First-principles data

## Sr3Ga3Ge2TaO14 (P321)
MACE-MPA-0 (machine-learned potential) results
V/N: 14.1 A^3/atom

## HfW2CrN2 (P4mm)
OFR2 results
V/N: 11.7 A^3/atom

## MgCoZn2O6 (R3, rhombohedral), at a pressure of 5 GPa
PBEsol results
V/N: 9.5 A^3/atom

## WSn2O6 (P42/mnm, tetragonal)
PBEsol results
V/N: 12.4 A^3/atom